DFT results

According to DD-PBE0 on HSE06 geometries, Lu on Hf's site next to Nb on Hf's site in monoclinic HfO2 (space group P21/c) (charge -1, spin 1/2, about C1 symmetry, nucleus: Nb with 7 O at 2.00 to 2.27 Å, part of the defect and with the most spin) has a net spin within the atom's Voronoi cell of 0.762 electrons.